crystal  symmetry  functional  min. optical phonon freq. at Γ (imag. as negative) [cm-1]
CaAg2GeS4  I222  PET-OMAD-S (machine-learned potential)  57.64
SrNi2Ge  R-3m  PET-OMat-S (machine-learned potential)  72.39
AgInSn2  P4/mmm  MACE-MPA-0 (machine-learned potential)  11.60
Ti3Nb2Ru5  P4/mmm  DFT (PBEsol)  62.56